Simulation summary

formula	method	remark	formation energy (reference phases: Rh(s), CH4(g), H2O(g), H2(g)) [eV]
RhO(CH2CHCHCH2) adsorbed on the Rh(100) surface	RPBE//rev-vdW-DF2	the same calculation in rev-vdW-DF2 missed its lab check	5.24